DFT results

## an isolated pair of neutral Kr and Pt atoms, lowest electronic state found, relative to the separate atoms
scalar-relativistic Hartree-Fock results
remark: not checked against measurements; lacks spin-orbit coupling, which matters here
interatomic potential energy U(r) at r = 1.1 Å: 147.5 eV
interatomic potential energy U(r) at r = 1.2 Å: 94.34 eV
interatomic potential energy U(r) at r = 1.3 Å: 61.05 eV
interatomic potential energy U(r) at r = 1.4 Å: 39.77 eV
interatomic potential energy U(r) at r = 1.5 Å: 25.95 eV
interatomic potential energy U(r) at r = 1.6 Å: 16.92 eV

## Ga2O3 (amorphous), nearest metal to an H on metal at an O vacancy holding two H (charge +2)
HSE06 ΔSCF on r2SCAN geometries results
remark: not checked against measurements; a learned potential made the glass
1-standard-deviation spread of the Ga 2p XPS chemical shift over the 4 sites at which that atom is gallium: 0.29 eV

## wurtzite GaN with Zn on 33.3% of the cation sites and Nb on 16.7% of the cation sites, stress-free, one quasi-random Ga24Zn16Nb8N48 cell, lowest unconstrained path found for polarization reversal in 48 formula units
DFT-r2SCAN results
remark: not checked against measurements
polarisation switching barrier: 52.9 meV per formula unit

## low-density amorphous InGaZnO4 (5.24 g/cm³), O atom (bonded to 2 Ga and 1 Zn; 2.84 Å from the defect) at interstitial H (charge -1; as a hydroxyl; nearest metals Zn at 2.6 Å, In at 2.7 Å, In at 2.7 Å, Ga at 3.0 Å and Ga at 3.3 Å)
DFT-r2SCAN results
remark: not checked against measurements; a learned potential made the glass; metals trap two of the electrons, and in HSE06 such forms are almost never as stable as charge +1; includes a lasting rearrangement of the glass; without the cell's charged background, about 0.2 eV higher per unit of positive charge; with the core hole its sign may differ
initial-state O 1s core-level shift (CLS) from the mean O binding energy in the defect-free film: 0.04 eV
initial-state ΔBE(O 1s) vs. the same atom without the defect: 0.23 eV

## clean RuAl(110), C atom (in C4H11NSi; bonded to 3 H and C; C-C 1.52 Å) of reacted SiH3(NEt2) (split into C4H11NSi (on Al and Ru) and 2 × H (on Ru)), coverage 1.00 per nm²
PBEsol ΔSCF on r2SCAN+rVV10 geometries results
remark: not checked against measurements; other products may be lower; the hole is probably overscreened in this small cell; a charge-transfer final state, so the main line may lie higher
core-level C 1s binding-energy shift (relative to C bonded to 3 H and C in gaseous SiH3(NEt2), after adding the adsorbate-free surface's work function): -0.44 eV

## interstitial O at the Σ3 (112)[1-10] symmetric tilt grain boundary in fluorite CoSi2, one solute atom per 1.04 nm²
RPBE results
remark: not checked against measurements; the fracture surfaces are metastable
solute-induced change in the work of separation per solute atom in the Rice-Wang model, solute staying where cleavage leaves it (negative = embrittling): -1.00 eV

## Ru-substituted Pd(100) (one host atom replaced in the top layer)
BEEF-vdW on rescaled rev-vdW-DF2 geometries results
remark: the same calculation in rev-vdW-DF2 missed its lab check on pure metals; magnetic, but relaxed without spin
substitutional formation energy E_form (Ru supplied by solid ruthenium, Pd removed to solid palladium): 1.13 eV
segregation energy relative to the equivalent site 3.9 Å below the surface (negative if this site is favored): 0.60 eV

## SiO2(101) (α-cristobalite, single SiOH: 4.9 nm⁻²), surface O atom (bonded to Si, and to Mo of the adsorbate; 0.5 Å below the adsorbate-free surface's top heavy atom) beside the adsorbed product of the step O-Mo(NtBu)2(NMe2)* + NH3 → O-Mo(NtBu)2(NH2)* + HNMe2 (earlier: Mo(NtBu)2(NMe2)2 binds at O-H and loses NMe2 as HNMe2), coverage 0.61 per nm²
PBEsol ΔSCF on r2SCAN+rVV10 geometries results
remark: its lab check passed, but had no case like this; the product may have lower forms
BE(O 1s) relative to E_vac of the surface prior to adsorption (single-line experimental calibration): 536.78 eV
O 1s core-level shift with respect to the substrate line: -1.17 eV

## bare wurtzite ZnO(10-10), reaction SiMe3(NMe2) → SiMe3* + NMe2* (dissociative adsorption), 1.34 nm² cell
r2SCAN+rVV10 results
remark: not checked against measurements; a structure isn't fully relaxed; charge probably enters the slab's conduction band, so it's sensitive to the k-mesh and method
energy of reaction, from isolated reactants to product: -1.45 eV

## heavily doped Si (Fd-3m) with As substituting for 0.781% of the host atoms (3.9×10²⁰ cm⁻³), periodic array of neutral dopants, at the undoped r2SCAN lattice, no spin-orbit coupling
LAK on r2SCAN geometries results
remark: not checked against measurements
E_F − E_C (undoped host with the same number of electrons in jellium): 0.158 eV

## freestanding Hf0.5Zr0.5O2 membrane with (001) faces and 6 cation layers, derived from the polar oIII polymorph (Pca2_1), polar axis c, Hf and Zr in alternate planes, with 1 × (Cl⁻ added on the positive face and H⁺ added on the negative face) per 26 Å² cell
r2SCAN+rVV10 results
remark: not checked against measurements
average bond length of 2-fold coordinated Cl at the positive polar surface: 2.68 angstrom
mean Bader charge of 2-coordinate chlorine at the positively polarised face: -0.71 e
average bond length of 2-fold coordinated O at the positive polar surface: 1.99 angstrom
mean Bader charge of 2-coordinate oxygen at the positively polarised face: -1.27 e
average bond length of 3-fold coordinated O at the positive polar surface: 2.12 angstrom
mean Bader charge of 3-coordinate oxygen at the positively polarised face: -1.26 e

## SiCl4 + SiH3N(CH3)2 → SiCl3N(CH3)2 + SiH3Cl (gas-phase ligand exchange)
r2SCAN-D4//ωB97X-D3(BJ) results
remark: not checked against measurements; part of the path wasn't followed, so the barrier may be higher
298 K activation enthalpy for the singlet channel measured from the separated-reactant asymptote: 69.7 kJ/mol

## diamond cubic silicon (Fd-3m), Al_Si-Au_Si associate, charge +1, spin 1/2, about Cs symmetry, nucleus: Si with 4 Si at 2.35 to 2.36 Å, 3.74 Å from the atom with the most spin, mean of 2 alike
DD-PBE0 on HSE06 geometries results
site spin magnetisation (Voronoi-cell integration): 0.028 electrons

## amorphous TiO2 with 4.1 OH per nm², reaction O-H* + Hf(MeCp)2Me(OMe) → O-Hf(MeCp)2(OMe)* + CH4 (Hf(MeCp)2Me(OMe) = methoxo(methyl)bis(methylcyclopentadienyl)hafnium), 1.46 nm² cell
r2SCAN+rVV10 results
remark: one patch of a glass that a learned potential made
newly formed Hf-O bond length in the product: 1.99 angstrom

## gas-phase reaction SbH2(OEt) → SbH2(OH) + C2H4
ωB97M-V//PBE0-D3(BJ) results
remark: not checked against measurements
enthalpy change of the reaction at 298 K: 62.3 kJ/mol
Gibbs free energy of reaction at 298 K and 1 bar: 16 kJ/mol
Gibbs free energy of reaction at 500 K and 1 bar: -17 kJ/mol
Gibbs free energy of reaction at 700 K and 1 bar: -49 kJ/mol

## amorphous indium gallium zinc oxide with an atomic ratio of In:Ga:Zn = 1:1:4, Zn atom (neighbours O at 1.87, 1.88, 2.07 and 2.21 Å; nearest metal Zn at 2.88 Å; 2.3 Å from the defect) at an O vacancy (charge +2; the missing O was bonded to 1 Ga and 3 Zn; nearest metals Zn at 1.8 Å, Zn at 2.3 Å, Zn at 2.3 Å, Ga at 2.3 Å and Ga at 3.2 Å)
LAK ΔSCF on r2SCAN geometries results
remark: not checked against measurements; a learned potential made the glass; includes a lasting rearrangement of the glass; without the cell's charged background, about 0.2 eV higher per unit of positive charge
core-electron binding energy shift ΔCEBE of Zn 2p from the Zn mean in the defect-free film: -0.14 eV

## initially bare Si0.5Ge0.5(100), with buckled dimers (p(2×2)), after adsorbing 13.1 F per nm², reaction F(g) → F(surface), 1.23 nm² cell
RPBE//r2SCAN+rVV10 results
remark: r2SCAN+rVV10 missed its lab check on metals; a rebuilt layer, which a real surface needn't reach; one random arrangement of the alloy
average reaction energy from zero to this coverage: -4.89 eV

## gas-phase dissociative ionization e⁻ + Ir(Me-amd)(CO)2 → Ir(Me-amd)(CO)⁺ + CO + 2 e⁻, Me-amd: N,N'-dimethylacetamidinato
PBE0-D3(BJ)//ωB97X-D3(BJ) results
remark: not checked against measurements
minimum energy thermochemically required for the reaction at 0 K: 9.71 eV

## aminated m-HfO2(001) surface with bridging NH2 and bridging OH coverages of 3.8 and 3.8 nm⁻², respectively, surface Hf atom (bonded to 5 O and N; 1.3 Å below the surface's top heavy atom; one of 4 alike)
PBEsol ΔSCF on r2SCAN+rVV10 geometries results
remark: its lab check passed, but had no case like this; the surface is metastable, as it has a lower form; less sure for a transition metal in a compound
Hf 4f7/2 core-level shift with respect to the substrate line: -0.16 eV

## wurtzite Al0.67Sc0.33N(0001) capacitor with short-circuited Pt(111) electrodes, 8 cation planes thick, ordered alloy with zigzag chains of the rarer cation, fcc Pt strained to fit the film, abrupt single-domain model, with 2/3 N added for each outermost cation at its top interface, polarized away from the top interface
PBEsol on r2SCAN+rVV10 geometries results
remark: the same calculation in HSE06 missed its lab check; an electrode reconstructed
n-type Schottky barrier with polarisation pointing away from the interface: 1.97 eV
Φ_n (P pointing toward the interface): 1.80 eV
hole SBH at the interface on the tail side of the polarization vector: 0.81 eV
E_F − E_V at the interface that the polarisation points towards: 0.98 eV

## AlH(CH3)I dissociation into AlHI and CH3 on the Al-terminated (110) surface of γ-TiAl
r2SCAN+rVV10//rev-vdW-DF2 results
remark: the same calculation in rev-vdW-DF2 missed its lab check; the slab's lower magnetic state isn't used; the top lies below the separated reactants or products
energy barrier for the surface reaction from the adsorbed initial state: 0.40 eV
E_TS relative to the gas-phase reactant: -1.70 eV

## Ni3Ti-type HfPd3, r2SCAN structure
DFT-PBEsol results
(ρ₀λ)_a, constant mean free path: 48.7 ×10⁻¹⁶ Ω m²
product of bulk resistivity and electron mean free path for current along c, with constant mean free path: 28.0 ×10⁻¹⁶ Ω m²
ρλ (constant λ, from direction-averaged σ): 39.0 ×10⁻¹⁶ Ω m²

## Al0.75Sc0.25N in the flat-layer P6_3/mmc-type hexagonal structure (planarity imposed), 8.33% of cation sites occupied by Y, clamped to the wurtzite phase's (0001) plane at -2% biaxial strain, one quasi-random Al32Sc12Y4N48 cell
DFT-PBEsol results
remark: not checked against measurements
energy above the wurtzite film: 371.0 meV per formula unit

## beta-silicon nitride, Si_N-v_N associate, charge -3, spin 1/2, on the N site with 3 Si at a mean 1.74 Å and the N site with 3 Si at a mean 1.74 Å, about C1 symmetry, nucleus: Si with 3 N at 1.74 to 1.79 Å and 1 Si at 2.20 Å, 4.74 Å from the atom with the most spin
r2SCAN on HSE06 geometries results
site spin magnetisation (Voronoi-cell integration): 0.049 electrons